First-principles data

Formula; Space group; Case; Theory; Remark; Theoretical E_gap [eV]
W2VS4Te2; P3m1, no. 156; -; r²SCAN+D3(BJ); -; 0.00
Zr5In2N3; R-3m; -; PBEsol; -; 0.00
Sr2RuS4; I4/mmm, no. 139; -; HSE06; -; 0.00
NiAuCuIn; P4222; -; HSE06; -; 0.00
copper(I) tetracyanoborate; P-43m, no. 215; +1% biaxial strain in the (110) plane; B3LYP; doubtful: the step to a band edge, which was taken from another method's bands, may not hold here; 5.12
stannite Cu2ZnGeTe4; -; +1% biaxial strain in the (110) plane, other dimensions held; vdW-DF-cx; -; 0.00
C7H4Br2O; P2_1/m, no. 11; -1.5% biaxial strain in the (010) plane; HSE06+D3; -; 2.79
W9Nb2; C2/m, no. 12; -; PBEsol; -; 0.00
ordered Cd0.5Hg0.5Se; P4/mmm, no. 123; -; HSE06; -; 0.00
La4PTe2S; P2/m; -; LAK; -; 0.00
ordered CdBeSe0.5Te1.5; P3m1, no. 156; -; SCAN+rVV10; -; 1.06
Na2LiWO3Br3; R3, no. 146; -; DSH; -; 5.06